Simulation summary

Within HSE06, B_Si–B_Si in 4H-SiC (4H polytype, charge -1, spin 1/2, on the hexagonal site of Si and the hexagonal site of Si, about C1 symmetry, nucleus: C with 1 B at 1.67 Å and 2 Si at 1.87 Å, with the most spin) is found to have an isotropic ¹³C hyperfine coupling constant of 69.4 MHz, a dipolar ¹³C hyperfine coupling constant T (A∥ = a_iso + 2T) of 53.4 MHz, a net spin within the atom's Voronoi cell of 0.596 electrons, a s-orbital spin population in the atom's PAW sphere of 0.020 electrons and a p-projected spin magnetization within the atom's PAW sphere of 0.300 electrons.